| formula | symmetry | method | result |
|---|---|---|---|
| Cu2ZnSiSe3S | Cm | HSE06 | total magnetic moment per atom 0.0 μB per atom |
| BaSr2BiF4 | P4mm | r2SCAN | E_f -3.4 eV atom⁻¹ |